Calculated properties

Within r2SCAN, Fe2Co (No. 227) (in the unit cell of Fe2Pd) (remark: without LO-TO splitting) is found to have a highest-frequency Γ mode without LO–TO splitting of 434 cm⁻¹.
Within PET-MAD-S 1.6 (machine-learned potential), RbRaF6 (Pm-3) (+2% uniaxial strain along [001]) (remark: doubtful: the cells may differ in a second way, such as a distortion that only some of them made, so their differences needn't come from the stated change; without LO-TO splitting) is found to have a highest-frequency Γ mode without LO–TO splitting of 299 cm⁻¹.
Within PBEsol, In3GaAlSb5 (No. 160) (remark: without LO-TO splitting) is found to have a highest-frequency Γ mode without LO–TO splitting of 308 cm⁻¹.
Within HSE12s, Li2Cu (I4/mmm) (remark: without LO-TO splitting) is found to have a highest-frequency Γ mode without LO–TO splitting of 328 cm⁻¹.
LaOBr (No. 129) (under 1.5 GPa pressure) was studied in HSE06 (remark: without LO-TO splitting), where its highest-frequency Γ mode without LO–TO splitting equals 461 cm⁻¹.
Ba2GeSe4 (No. 11) was studied in HSE06 (remark: without LO-TO splitting), where its highest-frequency Γ mode without LO–TO splitting equals 295 cm⁻¹.
Experiment gives CdSe (F-43m) a zone-centre TO phonon of 169 cm⁻¹ (zincblende, 300 K). sphalerite-type CdSe was studied in bond-order (force field) (remark: without LO-TO splitting), where its highest-frequency Γ mode without LO–TO splitting equals 226 cm⁻¹.
Y2Ni2Te (No. 187) (-1% isotropic strain within the (0001) plane) was studied in SevenNet-0 (machine-learned potential) (remark: without LO-TO splitting), where its highest-frequency Γ mode without LO–TO splitting equals 191 cm⁻¹.
Within r2SCAN, Li2AlGaI8 (C2) (+1.5% uniaxial strain along [001]) (remark: without LO-TO splitting) is found to have a highest-frequency Γ mode without LO–TO splitting of 340 cm⁻¹.
Within r2SCAN, SrLi2SiTe4 (I-42m) (+2.4% biaxial strain in the (001) plane, other dimensions held) (remark: without LO-TO splitting) is found to have a highest-frequency Γ mode without LO–TO splitting of 346 cm⁻¹.
Within PBEsol, ordered InTe0.5S0.5 (No. 31) (uniaxially strained by +2% along [001]) (remark: doubtful: it relaxed to a cell whose proportions differ from the given one's by over 8%; without LO-TO splitting) is found to have a highest-frequency Γ mode without LO–TO splitting of 269 cm⁻¹.
MnCoF6 (R-3) was studied in PET-OMat-S (machine-learned potential) (remark: not the ground state; without LO-TO splitting), where its highest-frequency Γ mode without LO–TO splitting equals 561 cm⁻¹.